Simulation summary

| Crystal | Space group | Theory | Remark | Energy of mixing from MgCdZnS3 and MgCdZnSe3 in the Imm2 structure [meV/atom] |
|---|---|---|---|---|
| MgCdZnSe$_{2}$S | C2, #5 | LDA | doubtful: it includes the strain energy of another functional's geometry | 6.284 |